DFT results

CrV₅ in No. 65 was studied in r²SCAN, where its reflectance at a wavelength of 450 nm equals 53 %, its reflectance at a wavelength of 550 nm equals 54 %, its reflectance at a wavelength of 633 nm equals 53 % and its reflectance at a wavelength of 650 nm equals 53 %.
Within r²SCAN, Ge₂LaZn₃ in No. 12 is found to have a reflectance at a wavelength of 450 nm of 56 %, a reflectance at a wavelength of 550 nm of 55 %, a reflectance at a wavelength of 633 nm of 59 % and a reflectance at a wavelength of 650 nm of 59 %.
CuLa₂Rh in No. 11 was studied in r²SCAN, where its reflectance at a wavelength of 450 nm equals 51 %, its reflectance at a wavelength of 550 nm equals 50 %, its reflectance at a wavelength of 633 nm equals 53 % and its reflectance at a wavelength of 650 nm equals 53 %.
Within r²SCAN, La2Cu4InSn3 in P-4m2 is found to have a reflectance at a wavelength of 450 nm of 47 %, a reflectance at a wavelength of 550 nm of 51 %, a reflectance at a wavelength of 633 nm of 52 % and a reflectance at a wavelength of 650 nm of 51 %.